Simulation summary

formula & space group & system & method & remark & result \\
\hline
amorphous phase of In-Ga-Zn-O with 2:3:1 cation stoichiometry & - & O atom (bonded to 1 In, 1 Ga and 1 Zn; 2.84 Å from the defect) at an O vacancy holding one H (charge -1; as H on metal; the missing O was bonded to 2 In, 1 Ga and 1 Zn; nearest metals In at 1.5 Å, In at 1.8 Å, In at 2.6 Å, In at 2.8 Å and Ga at 3.4 Å) & HSE06 on r2SCAN geometries & such values missed their lab check; a learned potential made the glass; metals trap two of the electrons, and in HSE06 such forms are almost never as stable as charge +1 & quadrupole coupling C_Q of ¹⁷O 5.40 MHz \\
V_O near the a-HfO2/a-InGaZnO4 interface & - & 2.4 Å into the amorphous InGaZnO4 from interface 1, total charge +1, reaction: H in the O vacancy → the vacancy + H on a nearby anion & HISS + transition-state theory with a kT/h prefactor & one path at one site in one model; the products have a lower arrangement; not checked against measurements & log10 of the zero-point-corrected reverse rate per second (at 125 °C) 7.7; log10 of the zero-point-corrected reverse rate per second (at 400 °C) 10.1 \\
dissociative ionization of gaseous WF4Cl into WF3Cl + F⁺ + 2 e⁻ by electron impact & - & - & PBE0-D3(BJ)//ωB97X-D3(BJ) & not checked against measurements; a ground state's spin is unsure & thermochemical threshold energy at 0 K 22.31 eV \\
β-Si3N4 & P63/m & P on Si's site next to a vacancy of N, in its lowest form at each charge & DD-r2SCAN & not checked against measurements & transition level above valence band (+2/0) 2.31 eV; pressure coefficient of the transition level's height above the valence band (+2/0) -6 meV/GPa; pressure coefficient of the transition level's depth below the conduction band (+2/0) 20 meV/GPa \\
HfSiO4 & I41/amd & interstitial H, charge 0, spin 1/2, about C2 symmetry, nucleus: O with 1 Si at 1.63 Å and 2 Hf at 2.12 to 2.26 Å, 2.49 Å from the atom with the most spin, mean of 2 alike & HSE06 & this charge is never the stable one & principal ¹⁷O hyperfine value (smallest in size) -3.06 MHz; principal ¹⁷O hyperfine value (middle in size) -3.17 MHz; principal ¹⁷O hyperfine value (largest in size) -11.3 MHz; core-polarization part of the isotropic ¹⁷O hyperfine coupling 1.87 MHz \\
4H-SiC & P63mc, No. 186 & gold-for-carbon substitution (AuC), Wyckoff position 2b, coordinated by 4 Si at an average distance of 1.88 Å, chemical potentials referenced to the elemental phases (Δμi = 0) & rev-vdW-DF2 with HSE06 band edges & not converged with the cell's size; not checked against measurements & formation energy with Fermi level in mid gap 6.55 eV; most stable charge with Fermi level in mid gap 1 e \\
Ti in place of Hf at the 180° domain wall on (100) in polar orthorhombic (Pca21) Hf0.5Zr0.5O2 & - & with the tetragonal pattern reversed and the polar layers in register, cations ordered in planes that alternate along c, charge 0, defect at (0, 0, 0) of the non-polar parent's cell, one defect per 51 Å² of wall & r2SCAN on r2SCAN+rVV10 geometries & not checked against measurements & size of its energy difference between the two domains 0.003 eV \\
gas-phase dissociative ionization e⁻ + HfCp2(OMe) → HfCp2⁺ + OCH3 + 2 e⁻ & - & - & r2SCAN-D4//ωB97X-D3(BJ) & not checked against measurements & thermochemical threshold energy at 0 K 10.26 eV \\
substitutional S on the Ni site of the Σ9(221)[1-10] symmetric tilt grain boundary in CsCl-type NiAl & - & solute concentration per unit boundary area: 1.35 nm⁻² & r²SCAN & a lower structure may exist & shortest S-Ni distance 2.26 Å; shortest S-Al distance 2.39 Å; expansion normal to the boundary, relative to the clean one 0.05 Å \\
clean Ru(0001) & - & reaction [C4H10O3P]H* + MoO2Cl2 → [C4H10O3P]MoOCl2(OH)* at a full inhibitor layer of butylphosphonic acid (bound by BuPO3H2 → PC4H10O3* + ½ H2; 5.7 per nm²), supercell area of 1.57 nm² & optB88-vdW//r2SCAN+rVV10 & not checked against measurements; a chelated product may be lower; a product has no bond to the surface, and might desorb; the reference layer relaxed to a lower form & reaction energy (from the separated reactants to the adsorbed products) -0.04 eV \\
Ta & Im-3m, No. 229 & isolated 1.82 nm thick (100) slab, 11-layer slab & PBEsol on rescaled r2SCAN geometries & not checked against measurements & excess energy over the bulk crystal (0 K) 0.338 eV/atom; excess energy per nominal surface area (0 K) 2.76 J/m² \\
unimolecular gas-phase decomposition of CF3CF2CH3 to CH3CF2 + CF3 & - & parent molecule: 1,1,1,2,2-pentafluoropropane & ωB97M-V//ωB97X-D3(BJ) & not checked against measurements & bond dissociation energy at 0 K 4.16 eV \\
amorphous SiO2 with 4.1 OH/nm² & - & band of the bend of OH bonded to Si (mixed with the Si-O stretch of OH bonded to Si; motion of the slab's own bonds; the lower in wavenumber of 2 such; one mode per cell) at the reacting site before the step O-H* + SiPh(OMe)3 → O-SiPh(OMe)2* + MeOH, simulation cell of 1.5 nm² & rev-vdW-DF2 & such values missed their lab check in r2SCAN+rVV10; one small patch, and a learned potential made the glass; less sure, as it couples to atoms that were held & harmonic wavenumber 817 cm-1 \\
a free-standing (010) film of 12 cation layers cut from polar orthorhombic (Pca21) ZrO2 & - & polar axis c, bare & one-shot HSE06 on r2SCAN+rVV10 orbitals and geometries & not checked against measurements & surface energy (mean of both faces) 1.7 J/m2; energy relative to the bulk monoclinic (P21/c) phase 306.2 meV per cation; energy of the crystal that it was cut from relative to the bulk monoclinic (P21/c) phase 62.4 meV per cation \\
gaseous Ti(MeCp)Br3 & - & name: tribromo(methylcyclopentadienyl)titanium & PBE0-D3(BJ)//ωB97X-D3(BJ) & not checked against measurements & vertical ionization energy 8.93 eV; adiabatic ionization energy 8.68 eV; vertical electron affinity 1.85 eV; adiabatic electron affinity 2.29 eV; anion vertical detachment energy 2.53 eV \\
SiH2Br2* → SiH2Br* + Br* on the Si-terminated tetragonal MoSi2(112) surface & - & - & r2SCAN+rVV10//rev-vdW-DF2 & not checked against measurements & reaction energy (each species adsorbed separately) -1.40 eV \\
Si3Ge (P-4m2) with Sb on 2.08% of the Ge sites (2.5×10²⁰ cm⁻³) & - & ordered alloy, periodic array of neutral dopants, at the undoped r2SCAN lattice, no spin-orbit coupling & LAK on r2SCAN geometries & not checked against measurements & dopant scattering potential for electrons (rms matrix element times cell volume, between states 0.38 Å⁻¹ apart and 0.18 eV from the band edge) 16 eV Å³ \\
gaseous CI & - & name: iodomethylidyne radical & ωB97M-V without VV10//ωB97X-D3(BJ) & not checked against measurements & mean static electronic polarizability 6.96 Å³ \\
complex of one oxygen vacancy and 2 hydrogen atoms near the a-Al2O3/a-InGaZn4O7 interface & - & within non-crystalline Al2O3, 0.4 Å from interface no. 2 & HSE06 & one site in one model; includes a wider rearrangement of the stack; not checked against measurements & binding energy (positive if bound) relative to 2 free H atoms (charge 0 before and after) 4.58 eV \\
a free-standing (011) film of 8 cation layers cut from polar orthorhombic (Pca21) Hf0.5Zr0.5O2 & - & polar axis c, Hf and Zr in alternate planes, with 3 HF taken up on each face per 37 Å² cell & r2SCAN+rVV10 & not checked against measurements & mean bond length in cation layer 1 (counted from the polarization's positive face) 2.091 Å; mean bond length in cation layer 2 (counted from the polarization's positive face) 2.130 Å; mean bond length in cation layer 3 (counted from the polarization's positive face) 2.129 Å; mean bond length in cation layer 4 (counted from the polarization's positive face) 2.128 Å; mean bond length in cation layer 5 (counted from the polarization's positive face) 2.121 Å; mean bond length in cation layer 6 (counted from the polarization's positive face) 2.130 Å \\
polar orthorhombic (Pca21) ZrO2 with Sc on 6.25% of the cation sites and compensating vacancies on 1.56% of the O sites & - & (001) film at -2% biaxial strain, one quasi-random Zr30Sc2O63 cell & PBEsol & not checked against measurements & mean static permittivity (at fixed strain) 24.7; static permittivity normal to the film (at fixed strain) 27.8; mean optical permittivity 5.46; static permittivity along the long axis a (at fixed strain) 20.9; static permittivity along b (at fixed strain) 25.4; static permittivity along the polar axis c (at fixed strain) 27.8 \\
gaseous MgH(vinyl) & - & name: hydrido(vinyl)magnesium & ωB97M-V//ωB97X-D3(BJ) & not checked against measurements & vertical ionization energy 9.27 eV; adiabatic ionization energy 8.55 eV; adiabatic electron affinity 0.07 eV; anion vertical detachment energy 0.56 eV \\
amorphous Ga-Zn-O with Ga:Zn = 5:1 & - & Ga atom (bonded to 4 O at 1.78 to 1.90 Å), sample 1, generated by quenching, no defect introduced & r²SCAN & such values missed their lab check; a learned potential made the glass; the sign means little, as η is near 1 & quadrupole coupling C_Q of ⁷¹Ga -16.3 MHz; field-gradient asymmetry η 0.94 \\
gas-phase dissociative electron attachment e⁻ + InMe2(tBu) → InMe2 + tBu⁻ & - & - & B2GP-PLYP-D3(BJ)//ωB97X-D3(BJ) & not checked against measurements & thermochemical threshold energy at 0 K 2.35 eV \\
vdW stack of 4 WSe2 layers in AbA-BaB-AcA-CaC registry & - & stacking listed bottom to top, anions in uppercase & HSE06 on r2SCAN+rVV10 geometries & not checked against measurements & valence band maximum relative to the vacuum above (at Γ) -5.279 eV; share of the valence band maximum on layer 1 from the bottom 7 %; share of the valence band maximum on layer 2 from the bottom 34 %; share of the valence band maximum on layer 3 from the bottom 46 %; share of the valence band maximum on layer 4 from the bottom 14 %; conduction band minimum relative to the vacuum above (at 0.53 of the way from Γ to K) -3.622 eV \\
clean p(2×2)-reconstructed Si(100) surface with asymmetric (buckled) dimers after uptake of 10.2 Cl atoms/nm² & - & cell area 1.18 nm² & r2SCAN+rVV10 & a rebuilt layer, which a real surface needn't reach & mean Bader charge before the modification (surface Si bonded to 1 Cl of the added atoms) -0.05 e; mean Bader charge after the modification (surface Si bonded to 1 Cl of the added atoms) 0.69 e; mean length of the intact back bonds to Si before the modification (surface Si bonded to 1 Cl of the added atoms) 2.358 Å; mean length of the intact back bonds to Si after the modification (surface Si bonded to 1 Cl of the added atoms) 2.373 Å \\
gas-phase reaction Si(CH3)3(OC(CF3)(CHC(CF3)(O))) → Si(CH2)(CH3)(OC(CF3)(CHC(CF3)(O))) + CH4 & - & - & transition-state theory on r2SCAN-D4//PBE0-D3(BJ) with Lindemann falloff & the same calculation in ωB97M-V missed its lab check on main-group rates & log10 of the rate constant in s⁻¹ (300 °C, in 100 Pa of N2) -17.1 \\
a-InGaZnO4 obtained at a quenching rate of 270 K ps⁻¹ & - & O atom (bonded to 3 Ga; 2.93 Å from the defect) at an O vacancy holding two H (charge +2; as one H on metal and a hydroxyl; the missing O was bonded to 2 Ga and 1 Zn; nearest metals Ga at 1.8 Å, Zn at 1.9 Å, Ga at 2.4 Å, In at 2.8 Å and Zn at 3.6 Å) & r²SCAN & not checked against measurements; a learned potential made the glass; includes a lasting rearrangement of the glass; without the cell's charged background, about 0.2 eV higher per unit of positive charge; with the core hole its sign may differ & initial-state O 1s binding-energy shift (relative to its element's mean in the defect-free film) 1.02 eV; initial-state O 1s binding-energy shift (relative to the same atom without the defect) -0.18 eV \\
the reaction CH3C(O)CHC(CH2)O* + O* → CH2C(O)CHC(CH2)O* + OH* on Pt(111) & - & - & optB88-vdW//rev-vdW-DF2 & the same calculation in rev-vdW-DF2 missed its lab check; the barrier may be too low, as DFT didn't follow the whole path & activation barrier from the separately adsorbed reactants 1.00 eV \\
ordered Ge0.25Si0.75 & P-4m2, No. 115 & tungsten in an interstitial position (W_{i}), ordered alloy & DD-RSH-CAM & a lower state may be missing; spin-orbit coupling matters here, and is left out; less sure for a partly filled d or f shell; this method missed its lab check & transition level above valence band (+1/0) 0.31 eV; transition level below conduction band (+1/0) 0.59 eV \\
Ar–Te pair (neutral atoms, isolated) & - & lowest-lying state found, measured from the free-atom dissociation limit & scalar-relativistic Hartree-Fock & not checked against measurements & interaction energy (2 Å apart) 5.148 eV; interaction energy (2.2 Å apart) 3.240 eV; interaction energy (2.4 Å apart) 2.378 eV; interaction energy (2.6 Å apart) 1.374 eV; interaction energy (2.8 Å apart) 0.789 eV; interaction energy (3 Å apart) 0.449 eV \\
Pca2₁ Hf0.5Zr0.5O2 with 6.25% Ba on cation sites, compensated by vacancies on 3.12% of O sites & - & (111) film, equibiaxial strain +2%, one SQS realization, cell contents Hf15Zr15Ba2O62 & r2SCAN+rVV10 & the polar phase is strongly distorted & effective coordination number of Ba 7.4; mean bond length of Ba 2.645 Å; effective coordination number of Hf 6.5; mean bond length of Hf 2.128 Å; effective coordination number of Zr 6.4; mean bond length of Zr 2.146 Å \\